1. Hf₃S₂SeTe₃ (space group Cm, No. 8), neutral antisite tellurium on the sulfur sublattice (Te_S) (site 2 of 2), 27 atoms/cell: HISS density of states within about 0.4 eV of the Fermi level 0.051 states/eV per atom
2. Pd₅Se₂ (space group P1̄, No. 2), substitutional sulfur impurity at the selenium site (S_Se), sublattice concentration 1/8: DFT (PBEsol) substitution energy -0.13 eV
3. SnTaTe₆Ti (space group P1, No. 1): HISS density of states within about 0.4 eV of the Fermi level 0.302 states/eV per atom
4. GeInPd₅ (space group P4/mmm, No. 123), substitutional silver impurity at the palladium site (Ag_Pd) (12-fold site), sublattice concentration 1/20: hybrid DFT (HSE06) density of states within about 0.4 eV of the Fermi level 0.202 states/eV per atom
5. CoGeSc₂Si (space group C2/m, No. 12), substitutional zirconium impurity at the scandium site (Zr_Sc) (6-fold site), sublattice concentration 1/12: hybrid DFT (HSE06) density of states within about 0.4 eV of the Fermi level 0.411 states/eV per atom
6. RaMnSbF (space group P4/nmm), (100) surface, 9.0 Å film: SOGGA (remark: not the ground state) density of states within about 0.2 eV of the Fermi level 0.509 states/eV per atom, spin polarisation near the Fermi level -15.66 %, largest spin moment on one atom 3.308 μB
7. Pt₄S₃Se₅ (space group Cm, No. 8), nanosheet, 2-layer: HSE06+D3 mean distance to the nearest neighbour 2.429 Å, height between the outermost atoms 8.084 Å, mean spacing of the layers 5.363 Å
8. α-MoNiO₄, substitutional niobium impurity at the molybdenum site (Nb_Mo) (site 1 of 2), sublattice concentration 1/4: r2SCAN+rVV10 substitution energy -0.90 eV